{"formula": "Ge7O16Ti", "sg": "No. 65", "case": "temperature: 300", "xc": "DFT-HSE06", "lattice thermal conductivity along the c axis at room temperature (BTE, HSE06) [W/m·K]": 32.41}
{"formula": "NiTiZn2", "sg": "No. 225", "xc": "DFT-r2SCAN", "bulk modulus B [GPa]": 147}
{"formula": "CHfMg2N4", "sg": "No. 164", "case": "temperature: 300", "xc": "DFT-r2SCAN", "isotropic average of the lattice thermal conductivity tensor at room temperature without isotopic disorder (phonon Boltzmann equation, r2SCAN meta-GGA) [W/m·K]": 13.31, "4ph scattering rate Γ_4ph normalised by the total rate for heat-carrying modes at room temperature (BTE with r2SCAN force constants) [%]": 11.8, "thermal-conductivity-weighted median phonon mean free path at room temperature from r2SCAN BTE calculations [nm]": 16.1}
{"formula": "(100)-oriented MgO3Zn2 surface", "sg": "No. 36", "xc": "DFT-r2SCAN", "IP [eV]": 6.47}
{"formula": "Ca4HoO(BO3)3", "sg": "Cm", "xc": "DFT-r2SCAN", "remark": "4f moments left out", "net spin moment [μB per atom]": 0.00}
{"formula": "C2ScV", "sg": "No. 166", "xc": "DFT-r2SCAN", "shear modulus μ [GPa]": 165, "E [GPa]": 401}
{"formula": "Al4Ge12Na4Si7", "sg": "No. 218", "xc": "DFT-r2SCAN", "ΔEf [eV per atom]": -0.02}
{"formula": "GaNa3O4V2", "sg": "No. 12", "xc": "DFT-r2SCAN", "shear modulus μ [GPa]": 45, "E [GPa]": 115}
{"formula": "Li3GeSb3Te7", "sg": "R3m", "xc": "DFT-r2SCAN", "mean atomic volume [Å3/atom]": 28.5}
{"formula": "Al4C7Hf4Mg", "sg": "No. 164", "xc": "DFT-r2SCAN", "ΔEf [eV per atom]": -0.58}
{"formula": "VCoSi", "sg": "F-43m", "case": "temperature: 300, bands: hse06, carriers: holes, doping: 19", "xc": "perturbation theory (r2SCAN)", "electronic dielectric constant supplied to AMSET": 24.4}
{"formula": "Bi4Ge3S6Se6", "sg": "No. 161", "xc": "DFT-r2SCAN", "shear modulus μ [GPa]": 19, "E [GPa]": 46}
{"formula": "ordered CaHf0.25Ti0.75SiO5", "sg": "No. 2", "xc": "PBE0", "ΔEf [eV per atom]": -3.23}
{"formula": "CrF3", "sg": "Cmcm", "xc": "r2SCAN+U", "shear modulus μ [GPa]": 44, "E [GPa]": 100}
{"formula": "CaIn2Ni", "sg": "No. 63", "xc": "DFT-r2SCAN", "shear modulus μ [GPa]": 35, "E [GPa]": 88}
{"formula": "(11-20)-oriented Nb3O6Sc surface", "sg": "No. 182", "xc": "DFT-r2SCAN", "specific surface energy [J/m^2]": 1.88}
{"formula": "AlOs2Ti", "sg": "No. 123", "xc": "DFT-r2SCAN", "ΔEf [eV per atom]": -0.65}
{"formula": "ordered GeSe0.5S0.5", "sg": "No. 160", "xc": "DFT-r2SCAN", "DOS effective mass of electrons mde [m₀]": 0.88, "hole DOS mass [m₀]": 0.36, "closest approach in energy of the next band to the lowest conduction band in the vicinity of the CBM [eV]": 0.66, "smallest principal value of the conduction-band effective mass tensor [m₀]": 0.18, "maximum directional electron effective mass [m₀]": 0.34, "magnitude of the exchange splitting of the conduction band edge [eV]": 0.00}
{"formula": "ordered Ta0.5Nb0.5Te3", "sg": "No. 38", "xc": "r2SCAN+rVV10", "shear modulus μ [GPa]": 26, "E [GPa]": 66}
{"formula": "Sc2Mo3GeB2", "sg": "I-42m", "xc": "DFT-r2SCAN", "bulk modulus B [GPa]": 165}
{"formula": "PbC2NH8I2Br", "sg": "No. 1", "xc": "optB86b-vdW", "net spin moment [μB per atom]": 0.00}
{"formula": "(210)-oriented AlO6SbTi surface", "sg": "No. 102", "xc": "r2SCAN+U", "specific surface energy [J/m^2]": 1.51}
{"formula": "InMo3Se8Tc3", "sg": "No. 146", "xc": "r2SCAN+rVV10", "bulk modulus B [GPa]": 60}
{"formula": "KNdO2", "sg": "No. 194", "xc": "r2SCAN+rVV10", "mean atomic volume [Å3/atom]": 17.5}